Ti2Nb2CN3 (space group I4/mmm), Ta substituting for Nb, 1 in 8 by DFT (PBEsol) -> substitution energy 0.0 eV
zincblende gallium(III) phosphide (space group F-43m), neutral Ga_P, 32-atom host supercell by DFT (PBE) (remark: doubtful: the moment doesn't fit the electron count, so bands are partly filled on this k-mesh) -> net magnetic moment of the simulation cell (spin only) 0.887 μB, largest on-site spin moment 0.140 μB
Bi3 S4 Sb3 Se3 Te2, two-dimensional (2D) nanosheet by DFT (PBEsol) -> mean distance to the closest neighbouring atom 2.779 Å, thickness between the outermost atoms 7.453 Å, a-axis length 6.989 Å, lattice parameter b 12.13 Å, mean nearest-neighbour (NN) distance of tellurium for a coordination number of 3 3.000 Å, mean nearest-neighbour (NN) distance of sulfur for a coordination number of 3 2.691 Å
Janus SnSSe (space group P3m1), sheet, 5 layers by PBE+D3(BJ) (remark: doubtful) -> ionization potential (IP) 5.3 eV
rh-indium(III) oxide, Zr_In, 1/12 substitution by DFT-LDA (remark: doubtful: it includes the strain energy of another functional's geometry) -> substitution energy -4.2 eV
MnSe (manganese(II) selenide) (space group R-3m) by DFT (PBEsol) -> a-axis length 3.753 Å, lattice constant c 9.151 Å
Cd2PI (space group P3m1), (11-20) surface, 6.5 Å film by GLLB-SC -> calculated direct band gap 2.959 eV
Al1 In1 O3 (space group R3m), (11-20) slab, thickness t = 11.4 Å by r2SCAN meta-GGA -> mean distance to the closest neighbouring atom 1.895 Å, slab thickness between the outermost nuclei 11.16 Å, shortest interatomic distance 1.709 Å
Al2 Ni1 Pt1 (space group Pmn21), (100) slab, thickness t = 8.3 Å by SCAN -> calculated band gap 0.0 eV
Nb1 Zr1 (space group P21/m), (001) slab, thickness t = 11.3 Å by DFT (PBE) -> D(E) averaged from about 0.2 eV below to about 0.2 eV above E_F 1.326 states/eV per atom
Ta2O5 (tantala) (space group Pbam), Ti_Ta, 1/8 substitution by PBEsol+U (remark: doubtful) -> net magnetic moment of the simulation cell (spin only) 0.114 μB, largest on-site spin moment 0.022 μB
Ge1 Mn2 Si1 (space group P21), (100) slab, thickness t = 13.9 Å by DFT (PBE) -> surface energy γ 1.5 J m-2